At the DFT-r2SCAN level, perovskite europium titanate (Pm-3m, no. 221) shows a ρ of 6.94 g/cm³, a decomposition energy ΔE_d (compound minus competing phases) of 15 meV per atom, a cohesive energy per atom of 6.53 eV atom⁻¹ and a DOS(E_F) of 0.26 per eV per atom. Measurements on EuTiO3 (Pm-3m) find a density of 6.952 g/cm³ (perovskite type, X-ray cell volume).